At the GGA-PBEsol level, the Zr-Fe-Zn compound Zr2FeZn3 (R-3m) shows a formation energy of -0.24 eV/atom. At the MACE-MPA-0 (machine-learned potential) level, the Ru-Rh-Al compound Ru3Rh2Al5 (P2/m) shows a formation energy of -0.87 eV/atom. According to r2SCAN meta-GGA, the lithium gold phosphide LiAuP2 (Cm) has a formation energy of -0.39 eV/atom. According to DFT-LDA, the Sr-Rh-Ga compound SrRhGa3 (I4mm) has a formation energy of -0.57 eV/atom. According to GGA-PBEsol, Mg3CdSTe3 (R3m) has a formation energy of -0.81 eV/atom. According to TPSS, the scandium manganese germanide ScMnGe (P-62m) (remark: doubtful: it includes the strain energy of another functional's geometry) has a formation energy of -0.56 eV/atom. According to HSE06 hybrid DFT, the Ti-Ta-Mo compound Ti2TaMo3 (P2/m) (remark: doubtful: it includes the strain energy of another functional's geometry) has a formation energy of -0.04 eV/atom. At the GGA-PBEsol level, the vanadium niobium carbide VNbC2 (Pmm2) shows a formation energy of -0.12 eV/atom.